Calculated properties

Within HSE06-D3(BJ)//r²SCAN+rVV10, the reaction GaCl2* → GaCl* + Cl* (decomposition of an adsorbed fragment; the group's Cl moves to a surface Si atom that is three or more bonds from its site, and its Ga atom bonds to a surface Si atom that is two bonds from its site) at the two atoms of one dimer (Si-GaCl2 and Si-Cl) on otherwise clean Si(001)-2×1 (2.36 nm² cell) (remark: r2SCAN+rVV10 missed its lab check on barriers; a lower path may exist; a state with two lone dangling bonds may have a lower, spin-polarized form; the reference surface isn't in its lowest form) is found to have an activation barrier (from an intermediate) of 0.04 eV and a reverse barrier of 0.74 eV.
Indium incorporated on the gallium sublattice (InGa) in GaN (neutral, 1e20 defects/cm³) was studied in PBEsol (partly with r²SCAN force constants) + T-matrix and Boltzmann transport (remark: the same calculation in r2SCAN missed its lab check), where its mean phonon-defect scattering rate from the force-constant change alone (1 THz) equals 0.014 ns⁻¹, its mean phonon-defect scattering rate from the force-constant change alone (1.5 THz) equals 0.074 ns⁻¹, its mean phonon-defect scattering rate from the force-constant change alone (2 THz) equals 0.27 ns⁻¹, its mean phonon-defect scattering rate from the force-constant change alone (3 THz) equals 2.4 ns⁻¹, its mean phonon-defect scattering rate from the force-constant change alone (4 THz) equals 26 ns⁻¹ and its mean phonon-defect scattering rate from the force-constant change alone (6 THz) equals 9.5 ns⁻¹.
gaseous [Mg(nPr)2]2 was studied in PBE0-D3(BJ), where its shortest Mg-C distance (centre to ligand) equals 2.101 Å, its longest Mg-C distance (centre to ligand) equals 2.270 Å, its intrinsic atomic orbital charge on the central Mg equals 1.43 e, its Bader charge on the central Mg equals 1.62 e and its distance between the two central atoms equals 2.684 Å.
Within PBE0-D3(BJ)/SMD//B3LYP-D4, the aqueous cleavage of the Si-N bond of Si(OH)3-NH2 (a cluster model of silicon nitride) by acetic acid (3 further explicit waters, etchant at 1 mol/L, associative path) (remark: this method missed its lab check; ωB97M-V's Si-N barriers are far below those from measured etch rates) is found to have a Gibbs energy barrier at 25 °C (largest rise from the reactants or any minimum reached first) of 32.4 kJ/mol and a log10 of the Eyring rate per bond in s⁻¹ (25 °C, 1 mol/L of etchant) of 7.1.
Within r²SCAN+rVV10, one Ne atom in amorphous Si4O5N2 (at one cell's lowest site, centred 2.85 Å from the nearest atom of the undisturbed glass, closest contact Ne to O 2.87 Å, at rest) (remark: a learned potential made the glass) is found to have a harmonic wavenumber of the guest with the glass held still (highest mode) of 100 cm-1, a harmonic wavenumber of the guest with the glass held still (2nd highest mode) of 60 cm-1 and a harmonic wavenumber of the guest with the glass held still (3rd highest mode) of 40 cm-1.
rhombohedral PbInRh3S2 (R-3m, No. 166) (r2SCAN structure) was studied in hybrid DFT (HSE06), where its mean Fermi velocity equals 4.42 ×10⁵ m/s.
Within r²SCAN+rVV10, the (011)-oriented surface of P21/c monoclinic Hf0.5Zr0.5O2 (with water at a chemical potential of -1.0 eV from a free molecule's energy at 0 K, lowest termination found) (remark: not checked against measurements) is found to have a water coverage of 8.0 H2O per nm².
Within ωB97M-V//ωB97X-D3(BJ), H atom elimination from GaHI upon gas-phase electron capture to leave the GaI⁻ anion (remark: not checked against measurements) is found to have a thermochemical threshold energy at 0 K of 0.54 eV.